Computed values

Compound	Symmetry	Method	Result
ScY2Ge2	No. 71	DFT (r2SCAN)	nearest neighbours (Ge–Ge) 2.66 Å; nearest neighbours (Sc–Ge) 2.73 Å; nearest neighbours (Y–Ge) 3.08 Å
Cr2BiCsO8	No. 147	DFT (r2SCAN)	nearest neighbours (Cr–O) 1.60 Å; nearest neighbours (Bi–O) 2.31 Å; nearest neighbours (Cs–O) 3.26 Å